DFT results

[the study of a defect (r2SCAN, along one configuration coordinate)] tetragonal CuMgZnAlS4 [I-4, #82], substitutional nickel impurity at the copper site: width of the acceptor-related luminescence band at room temperature = 0.30 eV, Huang-Rhys factor of the defect = 6.9
[r²SCAN] monoclinic RbZn3GaS5 [C2/c, #15], substitutional phosphorus impurity at the sulfur site: width of the acceptor-related luminescence band at room temperature = 0.36 eV
[the study of a defect (r2SCAN, along one configuration coordinate)] triclinic MgZn3AlAsS4 [P1, #1], substitutional phosphorus impurity at the sulfur site: width of the acceptor-related luminescence band at room temperature = 0.36 eV, Huang-Rhys factor of the defect = 11.9
[the study of a defect (r2SCAN+rVV10, along one configuration coordinate)] orthorhombic ZnBeS2 [Pmc21, #26], substitutional phosphorus impurity at the sulfur site: width of the acceptor-related luminescence band at room temperature = 0.36 eV, Huang-Rhys factor of the defect = 7.6
[the study of a defect (r2SCAN+rVV10, along one configuration coordinate)] low-temperature lithium arsenate, substitutional nitrogen impurity at the oxygen site: width of the acceptor-related luminescence band at room temperature = 0.74 eV, Huang-Rhys factor of the defect = 15.4
[r2SCAN+rVV10] monoclinic KAgTeS3 [P21/c, #14], substitutional phosphorus impurity at the sulfur site: width of the acceptor-related luminescence band at room temperature = 0.34 eV
[the study of a defect (r2SCAN, along one configuration coordinate)] rhombohedral Cu15TaNb4S20 [R3m, #160], substitutional zirconium impurity at the niobium site: width of the acceptor-related luminescence band at room temperature = 0.08 eV
[the study of a defect (r2SCAN+rVV10, along one configuration coordinate)] orthorhombic silicon disulfide [Ibam, #72], substitutional aluminum impurity at the silicon site (remark: relaxed again to a volume 8% smaller than its try's): width of the acceptor-related luminescence band at room temperature = 0.17 eV
[the study of a defect (r2SCAN, along one configuration coordinate)] rhombohedral Mg3RuI8 [R-3m, #166], substitutional lithium impurity at the magnesium site (remark: relaxed again to a volume 10% larger than its try's): width of the acceptor-related luminescence band at room temperature = 0.20 eV
[the study of a defect (r2SCAN+rVV10, along one configuration coordinate)] triclinic LiMg3InTeSe4 [P1, #1], substitutional antimony impurity at the tellurium site: width of the acceptor-related luminescence band at room temperature = 0.38 eV, Huang-Rhys factor of the defect = 17.2
[the study of a defect (r2SCAN, along one configuration coordinate)] antifluorite potassium selenide, substitutional arsenic impurity at the selenium site: width of the acceptor-related luminescence band at room temperature = 0.36 eV, Huang-Rhys factor of the defect = 23.6
[the study of a defect (r2SCAN+rVV10, along one configuration coordinate)] PbTiO3 [R-3], N on O's site: width of the acceptor-related luminescence band at room temperature = 0.58 eV, Huang-Rhys factor of the defect = 16.3
[the study of a defect (r2SCAN+rVV10, along one configuration coordinate)] trigonal Hf3Zr3W4N6S8Br4F2 [P3, #143], substitutional phosphorus impurity at the sulfur site: width of the acceptor-related luminescence band at room temperature = 0.19 eV
[the study of a defect (r2SCAN+rVV10, along one configuration coordinate)] AgCdBeAlS4 [I-4], Pd on Ag's site: width of the acceptor-related luminescence band at room temperature = 0.36 eV, Huang-Rhys factor of the defect = 13.3
[the study of a defect (r2SCAN, along one configuration coordinate)] KMg3AsTe2 [P63/mmc], Li on Mg's site: width of the acceptor-related luminescence band at room temperature = 0.30 eV, Huang-Rhys factor of the defect = 9.3
[the study of a defect (r2SCAN+rVV10, along one configuration coordinate)] Cs2Cd3Te4 [Ibam], Sb on Te's site: width of the acceptor-related luminescence band at room temperature = 0.35 eV, Huang-Rhys factor of the defect = 37.7
[r2SCAN+rVV10] RbGaS2 [C2/c], Zn on Ga's site: width of the acceptor-related luminescence band at room temperature = 0.52 eV
[the study of a defect (r2SCAN, along one configuration coordinate)] CuZn2AlS4 [I-42m], Ni on Cu's site: width of the acceptor-related luminescence band at room temperature = 0.29 eV, Huang-Rhys factor of the defect = 7.3
[r2SCAN+rVV10] AgCuGaAlS4 [I-4], P on S's site: width of the acceptor-related luminescence band at room temperature = 0.21 eV
[the study of a defect (r2SCAN, along one configuration coordinate)] orthorhombic Be4SeS3 [Pmn21, #31], substitutional phosphorus impurity at the sulfur site: width of the acceptor-related luminescence band at room temperature = 0.44 eV, Huang-Rhys factor of the defect = 7.0
[the study of a defect (r2SCAN, along one configuration coordinate)] tetragonal CuBS2 [I-42d, #122], substitutional nickel impurity at the copper site: width of the acceptor-related luminescence band at room temperature = 0.23 eV, Huang-Rhys factor of the defect = 2.9
[the study of a defect (r2SCAN, along one configuration coordinate)] Cu3PSe4 [Pmn21], As on Se's site: width of the acceptor-related luminescence band at room temperature = 0.14 eV
[the study of a defect (r2SCAN+rVV10, along one configuration coordinate)] GaAl2Te3 [C2/m], Sb on Te's site: width of the acceptor-related luminescence band at room temperature = 0.25 eV, Huang-Rhys factor of the defect = 8.4